crystal & symmetry & system & functional & remark & result \\
\hline
gaseous W(CO)3(NH3) & - & name: amminetricarbonyltungsten & ωB97X-D3(BJ) & - & largest angle subtended at W by C and N 157 degrees \\
α-Ga2O3 & R-3c & Ni on Ga's site & HSE06 & a charge may not be stable; the carriers may be the host's own; this method missed its lab check & max. stable charge state q 3 e \\
the gas-phase dissociation MoF5(NCO)⁺ → MoF4(NCO) + F⁺ & - & - & ωB97M-V//ωB97X-D3(BJ) & not checked against measurements & ΔE of dissociation at 0 K 9.68 eV \\
anatase titanium dioxide & I41/amd, No. 141 & substitutional Fe impurity at the Ti site (FeTi), charge -2, spin 2, about D2d symmetry, nucleus: Ti with 6 O at 1.87 to 2.02 Å, 3.02 Å from the atom with the most spin, mean of 4 alike & HSE06 & hardly checked against measurements for such a metal & ⁴⁷Ti principal hyperfine coupling constant (smallest in magnitude) -0.16 MHz; principal titanium-47 hyperfine parameter of intermediate magnitude -0.20 MHz; principal titanium-47 hyperfine parameter of greatest magnitude -0.78 MHz; core-polarization (CP) term of the ⁴⁷Ti contact hyperfine interaction -0.02 MHz \\
tetragonal zirconia & - & Ag at an interstitial site (Ag_i), each chemical potential set to the energy per atom of the pure element & HSE06 & a lower state may be missing; not checked against measurements & defect formation enthalpy with the Fermi energy at midgap 4.77 eV; stable charge state q at midgap EF 1 e; defect formation energy ΔHD,q (q = +4, EF = EV) -1.74 eV; defect formation energy ΔHD,q (q = +3, EF = EV) -0.93 eV; defect formation energy ΔHD,q (q = +1, EF = EV) 1.90 eV; defect formation energy ΔHD,q (q = -1, EF = EV) 12.10 eV \\
RP-phase Sr2TiO4 with 2 Sn_Ti per 4 f.u. & - & lowest arrangement found, stress-free, space group Cmmm, the ideal Ruddlesden-Popper cell's axes a ≤ b, single domain at 0 K and fixed strain & r²SCAN+rVV10 with PBEsol's Born charges and ε∞ & this method missed its lab check; its symmetry isn't settled & εr along b between E = −1 and +1 MV/cm 29.0; b-axis polarization induced by an electric field of 1 MV/cm 2.48 μC/cm²; stored energy density ∫E dP from 0 to 1 MV/cm along b 1.24 J/cm³ \\
H2O adsorbed on bare NiSi(010), in the setting Pnma, whose b is the shortest axis & - & coverage 0.89 per nm², intact & rev-vdW-DF2 & not checked against measurements; the thin slab distorts; the surface is metastable, as it has a lower form & adsorption energy E_ads (negative = exothermic) -0.61 eV \\
clean (100) surface of TiN & - & reaction benzaldehyde → C7H5O* + H* (by C-H scission, with the H going to the surface's N), cell footprint 1.16 nm² & optB88-vdW//r²SCAN+rVV10 & not checked against measurements & ΔE, separated reactants → adsorbed products -0.16 eV \\
clean (111) surface of platinum & - & one impact of a neutral 14.3 eV Xe atom, target at 0 K, bombarded at 45° to the normal, line of incidence 1.71 and 0.47 Å from two Pt atoms in the top surface plane, depth zero at the highest host atom, negative on the vacuum side & r²SCAN molecular dynamics & one trajectory, not a mean & kinetic energy of the projectile at t = 245.1 fs 7.76 eV \\
CH3Br adsorbed on Si-terminated C49-TiSi2(021) (axes a < c < b) & - & - & optB88-vdW//rev-vdW-DF2 & the same calculation in rev-vdW-DF2 missed its lab check on binding energies & harmonic Gibbs free energy of adsorption at 10 Pa and 200 °C 0.70 eV; harmonic Gibbs free energy of adsorption at 10 Pa and 300 °C 0.92 eV; harmonic Gibbs free energy of adsorption at 10 Pa and 400 °C 1.14 eV \\
gaseous Ru(dmbd)(CO)3 & - & name: tricarbonyl(2,3-dimethylbutadiene)ruthenium & PBE0-D3(BJ)//ωB97X-D3(BJ) & not checked against measurements & vertical ionization potential 8.08 eV; adiabatic ionization potential 7.42 eV; adiabatic EA (anion rearranges during geometry optimization) 0.37 eV; vertical electron detachment energy of the rearranged anion 2.11 eV \\
non-crystalline Si3N4 with 4.3 surface NH2 and 4.3 surface NH per square nanometer & - & PH3 adsorbed, 1.16 nm² supercell, gas pressure 10 Pa & transition-state theory on HSE06-D3(BJ)//r²SCAN+rVV10 & not checked against measurements; one patch of a glass that a learned potential made; the slab has a lower form & log10(θ) at adsorption-desorption equilibrium for the intact molecule, 250 °C, reactions ignored -7.2 \\
CH3OH(ads) → CH2OH(ads) + H(ads) on Mo(110) at a CH2CHCH2 precoverage of 2.7 nm⁻² & - & 1.12 nm² of surface per periodic cell & harmonic transition-state theory on rev-vdW-DF2 & this method missed its lab check on clean surfaces' barriers & lg(k_fwd/s⁻¹) at 200 °C 6.0; lg(k_fwd/s⁻¹) at 300 °C 7.2; lg(k_fwd/s⁻¹) at 400 °C 8.1; base-10 logarithm of the per-site reverse rate constant in s⁻¹ at 300 °C and unit coverages 3.4 \\
HfCl3⁺ + NC4H8 + 2e⁻ channel in electron ionization of gas-phase HfCl3(NC4H8) & - & ligand: pyrrolidino & PBE0-D3(BJ)//ωB97X-D3(BJ) & not checked against measurements & thermodynamic threshold energy at 0 K 11.82 eV \\
gas-phase reaction MoO2Cl2(thf) → MoO2Cl2 + THF & - & thf: tetrahydrofuran & CCSD(T)//PBE0-D3(BJ) & - & bond dissociation energy at 298 K (as an enthalpy) 59.5 kJ mol⁻¹ \\
gas-phase dissociative attachment (e + BCl2(NSi2H6) → NSi2H6 + BCl2⁻) & - & - & CCSD(T)//ωB97X-D3(BJ) & not checked against measurements & thermodynamic threshold energy at 0 K 4.45 eV \\
adsorbate-free Cu(111) & - & N atom (in C6H6N; bonded to H and C, and to 2 Cu of the surface) of the adsorbed product of the step aniline → NHPh* + H* (aniline dissociates at a bond to H), coverage 1.14 × 10¹⁴ cm⁻² & r²SCAN on r²SCAN+rVV10 geometries & the product may have lower forms & ground-state q_Bader(N) -1.26 e; Bader charge of N with the core hole (hole charge included) -1.25 e; core-hole-induced increase in the adsorbate's Bader electron count (overestimates CT) 0.58 \\
Al2SiO5 in non-crystalline form & - & reaction Si-O + H2O → Si-OH + H-O of one molecule with one Si-O bond, one site selected for a low-lying product, d(Si–O) = 1.61 Å, ∠Si–O–Al = 113°, attacked Si with 4 O neighbors, leaving O with 1 Si and 1 Al & r²SCAN on r²SCAN+rVV10 geometries & not checked against measurements; a learned potential made the glass; other bonds change too; the search is unsure in glasses with a metal & energy of the unreacted molecule adjacent to the bond vs. the isolated molecule and guest-free glass -1.50 eV \\
diffusion of the Si self-interstitial along the coincidence interface of tetragonal WSi2(110) with Ta-terminated WC-type TaN(0001) & - & 4:9 surface unit cells, twist angle 0.2°, in-plane strain in TaN of 3.1% and 2.3% & PBEsol & the same calculation in r2SCAN missed its lab check; an idealized interface & energy of the defect at the boundary minus that of the same defect in bulk WSi2 -3.27 eV \\
SiClI3* → SiI3* + Cl* on the Si-terminated NiSi2(111) surface & - & - & optB88-vdW//rev-vdW-DF2 & not checked against measurements & energy of reaction with all species adsorbed separately -1.23 eV \\
trigonal lanthanum oxide (La2O3) & P-3m1, No. 164 & cleavage along the (0001) plane, A-type structure, cut between atomic planes 1.79 Å apart, with O outermost on both sides & r2SCAN & on a k-mesh that may miss the band edges & theoretical bandgap at a rigid opening displacement of 0.15 Å 4.31 eV; theoretical bandgap at a rigid opening displacement of 0.3 Å 4.29 eV; theoretical bandgap at a rigid opening displacement of 0.45 Å 4.28 eV; theoretical bandgap at a rigid opening displacement of 0.6 Å 4.28 eV; theoretical bandgap at a rigid opening displacement of 0.8 Å 4.27 eV; theoretical bandgap at a rigid opening displacement of 1.05 Å 4.27 eV \\
rhombohedral germanium telluride & - & substitutional Cu impurity at the Ge site (CuGe), under the most favourable growth conditions for the dopant, Δμ_Cu = -0.2 eV and Δμ_Ge = 0 eV relative to the elemental phases & r²SCAN+rVV10 with HSE06 band edges & not checked against measurements & defect formation energy ΔHD,q (q = -1, EF = EV) 0.47 eV; defect formation energy ΔHD,q (q = -3, EF = EV) 2.53 eV; defect formation enthalpy with the Fermi energy at midgap 0.11 eV \\
polar orthorhombic HfO2 with Sn substituting for 3.12% of the cations & - & fully relaxed, single Hf31SnO64 SQS & r²SCAN+rVV10 & not checked against measurements & VRH bulk modulus 224 GPa; shear modulus G (VRH) 120 GPa \\
extra Sb atom in OSG (SiCOH) in which one quarter of the bridges are CH2 & - & EF = (E_VBM + E_CBM)/2 & r2SCAN & not checked against measurements; the glass is a bond-switching model & preferred charge state 0.00 e \\